Calculated properties

EAM (force field) gives TaWNi<sub>6</sub> (space group P-6m2, hexagonal) ((0001) biaxial strain, ε = -0.8%) a strain energy of 2.228 meV/atom and a direction-averaged in-plane stress σ<sub>ip</sub> (positive for tension) of -3.876 GPa. r2SCAN+D3(BJ) predicts that Sc<sub>2</sub>TaVO<sub>8</sub> (space group I-4, tetragonal) ((001) biaxial strain, ε = -3%) has a strain energy of 27.33 meV/atom and a direction-averaged in-plane stress σ<sub>ip</sub> (positive for tension) of -14.33 GPa.